Calculated properties

[DFT (PBE)] TaVN2 [P-6m2], (11-20) surface, 4.3 Å film: specific surface energy = 2.96 J/m2
[PBE+rVV10L] ordered W0.5Mo0.5 [Cmme, No. 67], (110) surface plane, slab thickness = 6.4 Å (remark: doubtful: it includes the strain energy of another functional's geometry): specific surface energy = 3.71 J/m2
[DFT (PBE)] GaAlPSb [P3m1], (11-20) surface, 4.1 Å film (remark: doubtful: it includes the strain energy of another functional's geometry): specific surface energy = 0.41 J/m2
[DFT (PBEsol)] Si2CGe [R3m], (11-20) surface, 5.1 Å film (remark: doubtful: it includes the strain energy of another functional's geometry): specific surface energy = 0.84 J/m2
[DFT (PBE)] FeTeS [Pmn2_1, No. 31], (010) surface plane, slab thickness = 9.7 Å (remark: doubtful): specific surface energy = 1.09 J/m2
[DFT (PBEsol)] GeSb2Te4 [R-3m, No. 166], (10-11) surface plane, slab thickness = 11.0 Å: specific surface energy = 0.35 J/m2
[DFT (PBEsol)] Hf2Zr3N5 [Immm], (010) surface, 9.1 Å film: specific surface energy = 1.71 J/m2
[PET-MAD-S 1.6 (machine-learned potential)] Al2CS [R3m], (11-20) surface, 5.1 Å film: specific surface energy = 1.00 J/m2
[PET-OMAD-S (machine-learned potential)] wurtzite InSb [P63mc], (11-20) surface, 4.6 Å film: specific surface energy = 0.36 J/m2
[DFT (PBE)] alpha-quartz SiO2 [P3_121, No. 152], (0001) surface plane, slab thickness = 11.0 Å: specific surface energy = 2.22 J/m2 [experiment: SiO2 (quartz, P3121): mean surface energy = 0.78 J/m² (powder)]
[DFT-LDA] ordered Cd0.8Hg0.2S [R3m, No. 160], (11-20) surface plane, slab thickness = 6.3 Å (remark: doubtful: it includes the strain energy of another functional's geometry): specific surface energy = 0.51 J/m2
[DFT (PBEsol)] thenardite (Na2SO4) [Fddd, No. 70], (001) surface plane, slab thickness = 15.4 Å: specific surface energy = 0.32 J/m2
[PBE+rVV10L] orthorhombic NiGe, (010) surface plane, slab thickness = 7.0 Å (remark: doubtful: it includes the strain energy of another functional's geometry): specific surface energy = 1.70 J/m2
[PET-MAD-S 1.6 (machine-learned potential)] AuBiTe4 [P2/m, No. 10], (100) surface plane, slab thickness = 17.6 Å: specific surface energy = 0.21 J/m2
[DFT (PBEsol)] CuO [P4_2/mmc, No. 131], (101) surface plane, slab thickness = 7.6 Å: specific surface energy = 0.74 J/m2
[DFT (PBEsol)] LaSbO4 [Pbcn], (100) surface, 8.1 Å film: specific surface energy = 1.17 J/m2
[MS2] wurtzite AlN, (10-10) surface plane, slab thickness = 10.9 Å (remark: doubtful: it includes the strain energy of another functional's geometry): specific surface energy = 2.31 J/m2
[DFT (PBEsol)] Sc2GaN3 [I4/mmm], (001) surface, 19.7 Å film: specific surface energy = 1.08 J/m2
[DFT (PBEsol)] Au2CuSn3 [P-3m1, No. 164], (10-10) surface plane, slab thickness = 11.1 Å: specific surface energy = 0.80 J/m2
[DFT (PBE)] ordered Sr0.5Ca0.5 [P4/mmm, No. 123], (110) surface plane, slab thickness = 11.5 Å: specific surface energy = 0.39 J/m2
[r2SCAN meta-GGA] Rb2PtC2 [P-3m1, No. 164], (11-20) surface plane, slab thickness = 11.0 Å: specific surface energy = 0.35 J/m2
[DFT (PBEsol)] TiTaC2 [P4/mmm, No. 123], (110) surface plane, slab thickness = 6.6 Å: specific surface energy = 1.79 J/m2
[DFT (PBEsol)] Ti3Sn [Cmcm, No. 63], (001) surface plane, slab thickness = 9.4 Å: specific surface energy = 1.76 J/m2
[r2SCAN meta-GGA] ordered AlP0.2As0.6Sb0.2 [R3m, No. 160], (11-20) surface plane, slab thickness = 8.1 Å: specific surface energy = 0.75 J/m2